Simulation summary

According to SevenNet-l3i5 (machine-learned potential), MgFe2SiP (space group I4mm, No. 107) (in the CdFe2SiP lattice) (remark: without LO-TO splitting) has a highest-frequency Γ mode without LO–TO splitting of 431 1/cm. According to DFT-PBEsol, CdHe2SnF6 (space group Fm-3m) (remark: without LO-TO splitting) has a highest-frequency Γ mode without LO–TO splitting of 616 1/cm. At the DFT-r2SCAN level, RbTl2NbSe4 (space group I-42m, No. 121) (remark: without LO-TO splitting) shows a highest-frequency Γ mode without LO–TO splitting of 313 1/cm. According to SevenNet-l3i5 (machine-learned potential), Ga4BP4Sb (space group R3m) (at 3 GPa) (remark: without LO-TO splitting) has a highest-frequency Γ mode without LO–TO splitting of 513 1/cm. At the DFT-HSE06 level, FrRbTiCl6 (space group F-43m) (remark: without LO-TO splitting) shows a highest-frequency Γ mode without LO–TO splitting of 328 1/cm. According to DFT-r2SCAN, Rb2CuAgZn2Se4 (space group C2/m) (-2.4% uniaxial strain along [100], other dimensions held) (remark: without LO-TO splitting) has a highest-frequency Γ mode without LO–TO splitting of 315 1/cm. According to DFT-PBEsol, ZnSiAsSb (space group Cc, No. 9) (remark: without LO-TO splitting) has a highest-frequency Γ mode without LO–TO splitting of 369 1/cm. According to HSE06+D3, Sn3ZnO4 (space group Amm2) (remark: without LO-TO splitting) has a highest-frequency Γ mode without LO–TO splitting of 533 1/cm. At the r2SCAN+D3(BJ)-ATM level, NaBC (space group P63/mmc) (-1.5% biaxial strain in the (0001) plane) (remark: without LO-TO splitting) shows a highest-frequency Γ mode without LO–TO splitting of 1150 1/cm. According to DFT-PBEsol, Sc2ZrNbGe2 (space group P-4m2, No. 115) (remark: without LO-TO splitting) has a highest-frequency Γ mode without LO–TO splitting of 278 1/cm. At the r2SCAN+D4 level, KAgO2 (space group C2/c) (+1% biaxial strain in the (001) plane) (remark: without LO-TO splitting) shows a highest-frequency Γ mode without LO–TO splitting of 598 1/cm. According to DFT-PBEsol, LiLu2RuO6 (space group P21/c) (-2.4% uniaxial strain along [010]) (remark: without LO-TO splitting) has a highest-frequency Γ mode without LO–TO splitting of 680 1/cm. According to DFT-PBEsol, HgMgSe2 (space group Pmc2_1, No. 26) (remark: without LO-TO splitting) has a highest-frequency Γ mode without LO–TO splitting of 278 1/cm. According to DFT-PBEsol, OsRuFe2P8 (space group C2/m, No. 12) (-1% uniaxial deformation along [001]) (remark: without LO-TO splitting) has a highest-frequency Γ mode without LO–TO splitting of 513 1/cm. At the AM05+SOC level, antiperovskite Ca3SnO (-4.5% uniaxial deformation along [111]) (remark: without LO-TO splitting) shows a highest-frequency Γ mode without LO–TO splitting of 317 1/cm. At the rev-vdW-DF2 level, KTlBa2Br6 (space group R3) (remark: without LO-TO splitting) shows a highest-frequency Γ mode without LO–TO splitting of 127 1/cm. According to CHGNet 0.3.0 (machine-learned potential), CsKH2I4 (space group I422, No. 97) (at 0.5 gigapascals) (remark: without LO-TO splitting) has a highest-frequency Γ mode without LO–TO splitting of 372 1/cm. According to DFT-r2SCAN, Sc2In2S (space group R-3m, No. 166) (uniaxial ε_[11-20] = -1.5%, ε_⊥ = 0) (remark: without LO-TO splitting) has a highest-frequency Γ mode without LO–TO splitting of 367 1/cm. According to MACE-MPA-0 (machine-learned potential), BaEuIr2Ge6 (space group Amm2, No. 38) (remark: without LO-TO splitting) has a highest-frequency Γ mode without LO–TO splitting of 232 1/cm. According to PET-MAD-S 1.6+D3(BJ) (machine-learned potential), Ga9NAs8 (space group P31m, No. 157) (+1.6% equibiaxial strain in (10-10)) (remark: without LO-TO splitting) has a highest-frequency Γ mode without LO–TO splitting of 456 1/cm. According to DFT-r2SCAN, zirconium monotelluride (space group I4_1md, No. 109) (remark: without LO-TO splitting) has a highest-frequency Γ mode without LO–TO splitting of 207 1/cm. According to DFT-r2SCAN, BaSr4N2O2 (space group C2/m) (remark: without LO-TO splitting) has a highest-frequency Γ mode without LO–TO splitting of 445 1/cm. According to DFT-PBEsol, LaPtSi (space group I41md) (-1.5% biaxial strain in the (001) plane) (remark: without LO-TO splitting) has a highest-frequency Γ mode without LO–TO splitting of 346 1/cm. At the r2SCAN+rVV10 level, CdHgSe2 (space group R3m) (remark: without LO-TO splitting) shows a highest-frequency Γ mode without LO–TO splitting of 199 1/cm.